- ZnAlC (F-43m): PBE+D3 density of states at the Fermi level 0.537 states/eV per atom, mean Fermi velocity 7.139 10⁵ m/s
- Mg3Zn5O8 (Pm), -1% [001] uniaxial strain: PBE hole mass (harmonic mean over directions) 0.812 m_e